Task: estimate the transition-state theory on rev-vdW-DF2//r²SCAN+rVV10 (no better than guessing on published processes) result for the initial uptake of (cyclopentadienyl)tris(dimethylamido)hafnium after the inhibitor methanethiol (100 Pa; a full layer wherever it stays) on bare Cu(111) versus amorphous SiO2 with 4.1 OH per nm² (precursor at 10 Pa) (remark: this method missed its lab check on sticking probabilities; first steps on ideal surfaces, not a film's selectivity; one patch of a glass that a learned potential made; the slab has a lower form; this approach missed its lab check on selectivity).
Answer: log10 of the relative uptake rate on Cu(111) versus SiO₂ at 150 °C -24.6